According to DD-PBE0 on HSE06 geometries, a germanium–beryllium defect pair (Ge_Ga–Be_Ga) in β-gallium oxide [C2/m, #12] (charge +1, spin 1/2, on the Ga site with 4 O at a mean 1.84 Å and the Ga site with 4 O at a mean 1.84 Å, about C1 symmetry, nucleus: Be with 4 O at 1.60 to 1.90 Å, part of the defect, 1.9 Å from the atom with the most spin) has an isotropic ⁹Be hyperfine coupling a of 2.47 MHz, an axial ⁹Be hyperfine coupling b (A∥ = a + 2b) of -1.15 MHz, a quadrupole coupling eQVzz/h of ⁹Be of 1.11 MHz and a net spin on the atom (in its Voronoi cell) of -0.006 electrons.